Compound  Space group  Case  Functional  Remark  Result
bond-breaking step RhH(PF₃)₄* → Rh(PF₃)₄* + hydrogen adatom on rhodium (111) with a preadsorbed NH density of 5.7 nm⁻²  -  slab area 1.57 × 10⁻¹⁴ cm² per cell  rev-vdW-DF2  this method missed its lab check on clean surfaces' barriers; an adsorbed state may be short-lived  energy barrier for the surface reaction from the adsorbed initial state 0.08 eV
gaseous Sb(SMe)3  -  name: tris(methanethiolato)antimony  binary-encounter-Bethe (BEB) theory on G0W0 levels//ωB97X-D3(BJ)  not checked against measurements  total ionisation cross section σ_ion for 10 eV electrons 0.869 Å²; total ionisation cross section σ_ion for 12 eV electrons 2.99 Å²; total ionisation cross section σ_ion for 15 eV electrons 6.73 Å²; total ionisation cross section σ_ion for 20 eV electrons 13.2 Å²; total ionisation cross section σ_ion for 30 eV electrons 21.5 Å²; total ionisation cross section σ_ion for 50 eV electrons 26.8 Å²
gaseous PtHMe(cod)  -  name: (1,5-cyclooctadiene)hydrido(methyl)platinum  binary-encounter-Bethe (BEB) theory on Hartree-Fock orbitals with an ωB97M-V threshold  not checked against measurements  total ionisation cross section σ_ion for 8 eV electrons 0.0137 Å²; total ionisation cross section σ_ion for 10 eV electrons 0.503 Å²; total ionisation cross section σ_ion for 12 eV electrons 1.62 Å²; total ionisation cross section σ_ion for 15 eV electrons 4.35 Å²; total ionisation cross section σ_ion for 20 eV electrons 10.3 Å²; total ionisation cross section σ_ion for 30 eV electrons 19.2 Å²
Zn on Ga's site with added H near the interface of Al2O3 on cation-terminated In0.5Ga0.5As(001)  -  d = 3.4 Å into In₀.₅Ga₀.₅As, measured from interface 1 (Al₂O₃ on the upper, cation-terminated (001) face of In₀.₅Ga₀.₅As)  DFT-r2SCAN  one site in one model; not checked against measurements  passivation energy referenced to molecular H₂ (negative = exothermic, E_F at mid-gap of In₀.₅Ga₀.₅As) 0.21 eV
hexagonal GaN  -  substitutional Ca on the Ga site adjacent to substitutional Si on the Ga site, charge +1, spin 1/2, about C1 symmetry, nucleus: Ga with 4 N at 1.94 to 1.95 Å, 3.38 Å from the atom with the most spin  DD-PBE0 on HSE06 geometries  the isotropic part lacks core polarization  ⁶⁹Ga isotropic hyperfine coupling -12.7 MHz; axial hyperfine coupling constant b of ⁶⁹Ga (with A∥ = a + 2b) 0.53 MHz
bulk SrF2  Fm-3m  etch reaction SrF2(s) + 2 NH3(g) → SrF2(NH3)2(g)  rev-vdW-DF2//r2SCAN+rVV10  only r2SCAN+rVV10 has a lab check's verdict  energy of the overall reaction per atom removed 2.63 eV
splitting of surface-bound SiH₂I₂ into adsorbed SiH₂I and one iodine adatom on the silicon-terminated (112) face of tetragonal MoSi₂ precovered with 14.5 fluorine atoms per square nanometer  -  slab area 1.24 × 10⁻¹⁴ cm² per cell  harmonic transition-state theory on r2SCAN+rVV10//rev-vdW-DF2  the same calculation in rev-vdW-DF2 missed its lab check on clean surfaces' barriers; the surface itself rearranges; the layer rearranges into a higher form than its reference, and a lower one may exist; the layer has a lower arrangement that the search missed; may include a further rebuilding of the surface; only an estimate, as no saddle converged  log10 of the reverse rate constant in s⁻¹ at 300 °C, per site at unit coverages -35.0
Al(C₂H₅)₂/RuAl(110) with mixed Al/Ru termination  -  -  rev-vdW-DF2  -  Bader charge on the adsorbate (net) 0.70 e; adsorbate-induced work function change, one adsorbate per 1.01 nm² -0.48 eV; harmonic ν_max of the adsorbate 2982 1/cm
the reaction Co(acac)3(g) + 3/2 SiH3Cl(g) → CoSi(s) + 21/8 CH3CHCHC(CH3)O(g) + 1/2 SiHCl3(g) + 3/2 CO2(g) + 3/8 CO(g) + 2 H2(g)  -  acac: acetylacetonate  ωB97M-V with measured sublimation enthalpies and rev-vdW-DF2's formation energy of the solid  this method missed its lab check  heat of reaction at 298 K (ΔH) -0.15 eV
clean Pt(111)  -  ordered monolayer of the alcohol C18H38O (R-OH → RO* + ½ H2, R = octadecyl), coverage 5 molecules nm⁻², 1 per surface cell  optB88-vdW on rev-vdW-DF2 geometries  not checked against measurements; noisy by about 0.05 eV  work function of the bare surface 5.99 eV
β-Si₃N₄ (0001) with surface densities of 6.0 nm⁻² for OH and 6.0 nm⁻² for NH  -  N atom (in C11H24HfN3; bonded to H, 2 C and Hf) of reacted HfCp(NMe2)3 (turned into C11H24HfN3 (with H from the slab, on O)), coverage 0.67 × 10¹⁴ cm⁻²  r2SCAN on r2SCAN+rVV10 geometries  the surface is metastable, as it has a lower form; other products may be lower  Bader charge on N in the ground state -1.21 e; Bader charge on N in the core-hole state, including the charge of the hole -1.21 e; Bader electrons gained by the adsorbate upon core-hole creation (overestimates the charge transfer) 0.08
Al(iPr-amd)Cl2 adsorbed on Al/Cu-terminated θ-CuAl2(101)  -  iPr-amd: N,N'-diisopropylacetamidinate  r2SCAN+rVV10//rev-vdW-DF2  the same calculation in rev-vdW-DF2 missed its lab check  E_ads (negative if bound) -1.35 eV; formation energy w.r.t. Al(s) + CH₄(g) + NH₃(g) + HCl(g) + H₂(g) 2.41 eV
Pd₂In intermetallic  Pnma, no. 62  -  RPBE  not checked against measurements  electron-phonon coupling parameter 0.268; a-axis transport EPC constant 0.285; b-axis transport EPC constant 0.253; transport EPC constant λ_tr (c axis) 0.269; logarithmic average phonon frequency ω_log 10.1 meV
Mg on Hf's site near the interface of monoclinic HfO2(001) on amorphous SiO2  -  site bonded to 7 O atoms, 1.2 Å on the monoclinic HfO₂ side of interface 2  DFT-HSE06  one site in one model; this method missed its lab check  CTL (-1/-2) relative to the m-HfO₂ VBM 1.76 eV; ε(-1/-2) below the conduction band minimum of monoclinic HfO₂ 3.92 eV; thermodynamic charge-state transition energy (-1/-2) measured from the valence band top of amorphous SiO₂ 2.37 eV; trap level (-1/-2) below E_C of a-SiO₂ 5.10 eV
In-Ga-Zn oxide (amorphous, 5:1:3 metal atomic ratio)  -  O atom (of a hydroxyl; neighbours In at 2.18 Å (which has 5 O), In at 2.20 Å (6 O), Zn at 2.38 Å (5 O); H at 0.998 Å; 1.0 Å from the defect) at interstitial H (charge +1; as a hydroxyl; nearest metals Zn at 2.4 Å, Ga at 2.4 Å, In at 2.4 Å, In at 2.5 Å and Zn at 2.6 Å)  LAK on r2SCAN geometries  such values missed their lab check; a learned potential made the glass  ¹⁷O quadrupole coupling C_Q (eQV_zz/h) -4.50 MHz; electric field gradient asymmetry parameter 0.53
rutile SnO2  P42/mnm  Fe on Sn's site, net spin 4 μB at charge 0 and 5 μB at charge -1  DFT-HSE06  such barriers missed their lab check, and real ones can be far lower  classical barrier for electron capture at charge state 0 (configuration-coordinate diagram) 0.14 eV; Marcus electron-capture barrier, q = 0 0.26 eV; Marcus-theory energy barrier to hole capture, initial charge -1 0.00 eV
Al(CH₃CH(CH₂)CH₃)(Cp)* → Al(Cp)* + CH₃CH(CH₂)CH₃* at the Al-terminated Al₃Ti(110) surface  -  -  RPBE//rev-vdW-DF2  no saddle, as the path falls straight to the products  barrier along the proposed path, relative to the adsorbed reactant 0.14 eV
zinc-blende GaP  -  substitutional As on the Ga site, charge +2, atom: Ga with 4 P at 2.34 to 2.42 Å, 3.9 Å from the defect  DFT-r2SCAN  metastable, as the same atoms form a lower defect  ground-state Bader charge of Ga 0.80 e; change in Ga Bader charge relative to the perfect crystal 0.00 e
melt-quenched amorphous InGaZnO₄ (quench rate 270 K/ps)  -  O atom (bonded to 1 In and 2 Ga; 3.00 Å from the defect) at interstitial H (charge +1; as a hydroxyl; nearest metals Ga at 2.4 Å, Zn at 2.5 Å, Ga at 3.2 Å, Ga at 3.3 Å and In at 3.4 Å)  LAK on r2SCAN geometries  such values missed their lab check; a learned potential made the glass  ¹⁷O quadrupole coupling C_Q (eQV_zz/h) 5.23 MHz
amorphous oxide of Ga and Zn in the atomic ratio 5:1  -  O atom (neighbours Ga at 1.82 Å (which has 4 O), Ga at 1.91 Å (5 O), Ga at 2.01 Å (6 O)), pristine structure from quench run 7, 1 eV line broadening, absolute energy scale set by the measured peak of ZnO  r2SCAN with half a core hole  not checked against measurements; a learned potential made the glass  oxygen K-edge photoabsorption cross section at peak 1 of 3 1.00 Mb; σ_peak (O K-edge, 2nd of 3 peaks) 1.10 Mb; O K-edge absorption cross section at the 3rd of 3 peaks 1.14 Mb
CSi  F4̄3m, no. 216  Se_Si at the (111) intrinsic stacking fault, charge state 0  PBEsol on rescaled r2SCAN geometries (VASP)  not checked against measurements; the charge may not stay on the guest; a lower structure may be missing  segregation energy at the site closest to the fault plane (negative = bound) 0.266 eV
orthorhombic Hf₀.₅Zr₀.₅O₂ slab between the (111) surfaces of two TiN electrodes, with a further 5.6 O atoms per square nanometre  -  Ti atom (bonded to 1 H at 2.04 Å, 3 N at 2.07 to 2.10 Å and 2 O at 2.16 to 2.38 Å; bonded to the added H; in the electrode's outer plane that the polarization points away from) at H on O's site (1.2 Å outside the electrode's outer plane that the polarization points away from) in a stack  LAK ΔSCF on r2SCAN geometries  atoms' shifts narrowly missed their lab check; one small model of the interface; the oxide has a head-to-head domain wall  ΔBE (Ti 2p, same atom, with defect minus without) -0.31 eV
OH-terminated m-HfO₂(1̄11) (terminal OH: 2.3 nm⁻², bridging OH: 2.3 nm⁻²)  -  Cl atom (in Cl4W; bonded to W, and to Hf of the surface; Cl-W 2.44 Å, Cl-surface Hf 2.73 Å; one of 2 alike) of the adsorbed product of the step O-H* + WCl5 → O-WCl4* + HCl, coverage 0.76 × 10¹⁴ cm⁻²  HSE06 ΔSCF on r2SCAN+rVV10 geometries  its lab check passed, but had no case like this; the product may have lower forms  E_B(Cl 2p3/2) (adsorbate-free surface E_vac = 0, calibrated to one experimental line) 204.01 eV
Ru₂Si (ruthenium silicide)  Pnma, no. 62  unsupported (010) film with a thickness of 0.2 nm, made, 1-atom-thick layer  PBEsol on rescaled r2SCAN geometries  -  max. site magnetic moment 1.50 μB; min. on-site moment μ_min (negative if antiparallel to μ_max) -0.06 μB; net magnetic moment per 6-atom cell (sum of atomic moments) 5.23 μB